According to transition-state theory on r2SCAN+rVV10 (no better than guessing on published processes), the initial uptake of MoCl5 after the inhibitor acetic acid (100 Pa; a full layer wherever it stays) on uncovered W(110) vs. NH$_{2}$/NH-terminated amorphous Si$_{3}$N$_{4}$ (4.3 and 4.3 per nm² respectively) (10 Pa precursor partial pressure) (remark: this method missed its lab check on sticking probabilities; first steps on ideal surfaces, not a film's selectivity; one patch of a glass that a learned potential made; the slab has a lower form; this approach missed its lab check on selectivity; uptake on Si3N4 is rough; uptake on W(110) may be too low) has a log10 of the uptake rate on W(110) over that on Si3N4 (400 °C) of -11.3.